First-principles data

At the r²SCAN level, a P-for-O substitution in Ba2SnTiO6 (Fm-3m, No. 225) (4.17% P) shows a net μ_spin per cell of 1 μ_B and a maximum local spin moment of 0.350 μ_B.

According to vdW-DF-cx, a Pb-for-Al substitution (site 1 of 2) in In4Al2P5As (Pmm2, No. 25) (1 in 4) (remark: doubtful) has a net μ_spin per cell of 0.009 μ_B and a maximum local spin moment of 0.002 μ_B.

According to PBEsol, an As-for-O substitution (5-fold site) in Cs3ReO4 (Imm2, No. 44) (6.25% As) has a net μ_spin per cell of 1 μ_B.

At the HSE06 level, a neutral Lu vacancy defect in Lu2AlNbO7 (Cm, No. 8) (33-atom cell) (remark: doubtful: two programs disagree under PBEsol) shows a net μ_spin per cell of 3 μ_B.

At the HSE06 level, a neutral Pt vacancy defect in FePt3 (P6_3/mmc, No. 194) (24-atom cell) (remark: doubtful) shows a net μ_spin per cell of 29.9 μ_B.

At the r²SCAN level, a neutral O vacancy defect (next to 2 Ni and 1 Ta) in NiTaO4 (I4_1md, No. 109) (36-atom cell) shows a net μ_spin per cell of 8 μ_B and a maximum local spin moment of 1.433 μ_B.

At the r²SCAN+rVV10 level, a Bi-for-Si substitution in full-Heusler ZrFe2Si (1 in 8) (remark: doubtful: the moment doesn't fit the electron count, so bands are partly filled on this k-mesh) shows a net μ_spin per cell of 31.68 μ_B and a maximum local spin moment of 2.412 μ_B.

According to MGGAC, a neutral In antisite on the P site (site 5 of 5) in In2Al6P5As3 (P3m1, No. 156) (48-atom cell) (remark: doubtful) has a net μ_spin per cell of 2.005 μ_B.

According to PBEsol, a neutral Mg vacancy defect in MgMnO2 (C2/m, No. 12) (32-atom cell) has a net μ_spin per cell of 2 μ_B and a maximum local spin moment of 4.141 μ_B.

At the AM05 level, neutral interstitial Ba in BaCoSi (P4/nmm, No. 129) (24-atom cell) (remark: doubtful) shows a net μ_spin per cell of 0.002 μ_B.

According to TASK, a neutral Cu interstitial in SrSiV2O8 (P-3, No. 147) (36-atom cell) has a net μ_spin per cell of 0.997 μ_B and a maximum local spin moment of 0.353 μ_B.

At the MS0 level, a Cl-for-O substitution (4-fold site) in orthorhombic perovskite sodium uranate(V) (1 in 24) shows a net μ_spin per cell of 9.001 μ_B and a maximum local spin moment of 1.254 μ_B.